Simulation summary

non-crystalline In–Ga–Zn oxide with [In]:[Ga]:[Zn] = 2:3:1, O atom (bonded to 1 In, 1 Ga and 1 Zn; 3.89 Å from the defect) at interstitial H (charge +1; as a hydroxyl; nearest metals Zn at 2.3 Å, Ga at 2.6 Å, In at 2.6 Å, In at 2.7 Å and Ga at 2.9 Å) | r2SCAN meta-GGA (remark: such values missed their lab check; a learned potential made the glass) | oxygen-17 quadrupolar coupling C_Q 4.71 MHz | EFG asymmetry parameter η 0.13
amorphous In-Zn oxide (In:Zn = 1:3), O atom (bonded to 3 Zn; to 4 Zn without the defect; 3.51 Å from the defect) at interstitial H (charge +1; as a hydroxyl; nearest metals Zn at 2.3 Å, Zn at 2.4 Å, In at 2.7 Å, Zn at 2.9 Å and Zn at 3.2 Å) | HSE06 on r²SCAN geometries (remark: such values missed their lab check; a learned potential made the glass; includes a lasting rearrangement of the glass) | oxygen-17 quadrupolar coupling C_Q 4.23 MHz
non-crystalline In–Ga–Zn oxide with [In]:[Ga]:[Zn] = 1:4:1, O atom (bonded to 1 In, 1 Ga and 1 Zn; 3.58 Å from the defect) at interstitial H (charge -1; as a hydroxyl; nearest metals Ga at 2.5 Å, Zn at 2.5 Å, Ga at 2.5 Å, Ga at 2.5 Å and Ga at 2.7 Å) | LAK on r²SCAN geometries (remark: such values missed their lab check; a learned potential made the glass; metals trap two of the electrons, and in HSE06 such forms are almost never as stable as charge +1; includes a lasting rearrangement of the glass) | oxygen-17 quadrupolar coupling C_Q 5.21 MHz
amorphous gallium-zinc oxide (1:2 Ga:Zn), O atom (bonded to 2 Ga and 1 Zn; to 1 Ga and 2 Zn without the defect; 3.90 Å from the defect) at an O vacancy (charge +2; the missing O was bonded to 1 Ga and 2 Zn; nearest metals Zn at 1.9 Å, Ga at 2.2 Å, Zn at 2.6 Å, Ga at 3.2 Å and Ga at 3.9 Å) | r2SCAN meta-GGA (remark: such values missed their lab check; a learned potential made the glass; includes a lasting rearrangement of the glass) | oxygen-17 quadrupolar coupling C_Q 2.67 MHz | EFG asymmetry parameter η 0.66
non-crystalline In–Ga–Zn oxide with [In]:[Ga]:[Zn] = 1:3:6, O atom (bonded to 3 Zn; 3.19 Å from the defect) at an O vacancy holding one H (charge -1; as H on metal; the missing O was bonded to 1 Ga and 3 Zn; nearest metals Zn at 1.9 Å, Zn at 2.0 Å, Ga at 2.1 Å, Zn at 2.7 Å and Ga at 2.8 Å) | r2SCAN meta-GGA (remark: such values missed their lab check; a learned potential made the glass; metals trap two of the electrons, and in HSE06 such forms are almost never as stable as charge +1) | oxygen-17 quadrupolar coupling C_Q 3.43 MHz | EFG asymmetry parameter η 0.23
amorphous indium-gallium oxide (1:2 In:Ga), O atom (bonded to 3 In; 3.10 Å from the defect) at an O vacancy (charge 0; the missing O was bonded to 3 Ga; nearest metals Ga at 1.4 Å, Ga at 1.6 Å, Ga at 2.3 Å, In at 3.2 Å and In at 3.7 Å) | r2SCAN meta-GGA (remark: such values missed their lab check; a learned potential made the glass; includes a lasting rearrangement of the glass) | oxygen-17 quadrupolar coupling C_Q 5.50 MHz | EFG asymmetry parameter η 0.55
amorphous gallium-zinc oxide (1:5 Ga:Zn), O atom (bonded to 2 Ga and 2 Zn; 3.45 Å from the defect) at interstitial H (charge -1; as H on metal; nearest metals Zn at 1.7 Å, Zn at 1.8 Å, Zn at 2.9 Å, Zn at 3.0 Å and Ga at 3.1 Å) | HSE06 on r²SCAN geometries (remark: such values missed their lab check; a learned potential made the glass; usually not the lowest form at this charge) | oxygen-17 quadrupolar coupling C_Q 4.16 MHz
amorphous indium-gallium oxide (1:1 In:Ga), O atom (bonded to 1 In and 2 Ga; 3.43 Å from the defect) at interstitial H (charge -1; as a hydroxyl; nearest metals Ga at 2.6 Å, In at 2.6 Å, In at 2.6 Å, Ga at 3.1 Å and In at 3.2 Å) | r2SCAN meta-GGA (remark: such values missed their lab check; a learned potential made the glass; it may ionize in a larger cell; metals trap two of the electrons, and in HSE06 such forms are almost never as stable as charge +1; includes a lasting rearrangement of the glass) | oxygen-17 quadrupolar coupling C_Q 5.60 MHz | EFG asymmetry parameter η 0.49